Formula	Symmetry	Case	experimental value	Method	Result
BiHgBaNa	F4̄3m	-	-	PBEsol	formation enthalpy -0.63 eV atom⁻¹
CCl₂F₃I	Cmce	uniaxially strained by +2.4% along [001]	-	rev-vdW-DF2	hole conductivity effective mass (directional harmonic mean) 1.420 m0
Co₂Mo₂W	I4mm	-	-	AM05	DOS within ~0.2 eV of E_F 1.141 states/eV per atom; spin polarization near the Fermi level -51.67 %; largest local spin magnetic moment μ_spin 0.947 Bohr magnetons
HgYCsSe₃	Cmcm	-	band gap = 2.54 eV (orthorhombic, single crystal, (001) face, measured on (001) crystal face)	M08-HX	calculated smallest direct gap 4.607 eV